Calculated properties

VS2 in Fd-3m, #227; LDA (VWN); DOS within ~0.4 eV of EF: 0.816 states/eV per atom; largest on-site spin moment: 0.000 μB
Cs2RbRhO6 in Fm-3m, #225, +2% biaxial strain in the (001) plane, other dimensions held; DFT (PBEsol) (remark: doubtful: the average over energy may be far from the value at the Fermi level itself, and can even change the other way); DOS within ~0.2 eV of EF: 1.470 states/eV per atom
TiCoGe in P-62m, +1.6% uniaxial strain along [0001]; DFT-LDA; DOS within ~0.2 eV of EF: 0.786 states/eV per atom; largest on-site spin moment: 0.000 μB
FePd4Si2 in R-3m, #166; DFT (PBEsol); DOS within ~0.2 eV of EF: 0.677 states/eV per atom; spin polarisation near the Fermi level: -46.10 %; largest on-site spin moment: 2.676 μB; magnetocrystalline anisotropy per atom (positive favours an easy axis over an easy plane): 0.094 meV/atom; Ku: 1.079 MJ/m³; orbital part of the moment on the most strongly magnetic element: 0.119 μB